At the r2SCAN meta-GGA level, NaPF₆ (space group P3̄1c) shows an E_f of -2.96 eV per atom.
According to r2SCAN meta-GGA, NaAg2CuF6 (space group P21) has an E_f of -1.81 eV per atom.
According to r2SCAN+rVV10, GdBiI5Br (space group P1) has an E_f of -1.12 eV per atom.
At the GGA-PBE level, CuLa₄LiO₈ (space group Cmmm) shows an E_f of -2.76 eV per atom.
At the r2SCAN meta-GGA level, RbNaIn2Te4 (space group Pc) shows an E_f of -0.81 eV per atom.
According to r2SCAN+rVV10, NaAuBr4 (space group P-1) has an E_f of -0.73 eV per atom.
At the HSEsol level, ThCaTe₂ (space group P6₃/mmc) shows an E_f of -1.54 eV per atom.
According to r2SCAN meta-GGA, FeAlO2(OH)2 (space group Pm) has an E_f of -1.93 eV per atom.
According to r2SCAN meta-GGA, IrK₄O₅ (space group P1̄) has an E_f of -1.38 eV per atom.
At the r2SCAN meta-GGA level, Mo₃Ti₉Si₄B₂ (space group P6̄2m) shows an E_f of -0.64 eV per atom.
At the r2SCAN meta-GGA level, Pr3ScBi5 (space group P63/mcm) shows an E_f of -0.95 eV per atom.
At the r2SCAN meta-GGA level, Ir₃Ca₅Sr₂N₈ (space group P4mm) shows an E_f of -0.72 eV per atom.
At the GGA-PBE level, Cr₂CuS₄ (space group Pnnm) shows an E_f of -0.49 eV per atom.
At the r2SCAN+D4 level, Zr2TiSe2S4 (space group P-3m1) shows an E_f of -1.63 eV per atom.
At the r2SCAN meta-GGA level, TiKrCl₃ (space group P6₃/mmc) shows an E_f of -1.54 eV per atom.
According to r2SCAN meta-GGA, WPt₂MgO₈ (space group C2/m) (no spin) has an E_f of -1.40 eV per atom.
At the GGA-PBE level, Nb₃ScO₆ (space group P6₃22) shows an E_f of -2.70 eV per atom.
According to r2SCAN meta-GGA, Bi₂Ba (space group P2₁/m) has an E_f of -0.80 eV per atom.
According to r2SCAN meta-GGA, thortveitite-type Er₂Si₂O₇ has an E_f of -3.54 eV per atom.
At the r2SCAN+U level, CdI2-type VCl₂ shows an E_f of -1.62 eV per atom. Measurements on VCl2 (P-3m1) find a formation enthalpy of -452 kJ/mol (298 K).
According to r2SCAN meta-GGA, NiSc₃Si₆ (space group Amm2) has an E_f of -0.63 eV per atom.
At the r2SCAN+rVV10 level, LuNaO₂ (space group C2/c) shows an E_f of -3.11 eV per atom.
At the r2SCAN meta-GGA level, AgPbF6 (space group P42/m) shows an E_f of -1.76 eV per atom.
At the GGA-PBE level, TlDy2SCl5 (space group C2/c) shows an E_f of -1.99 eV per atom.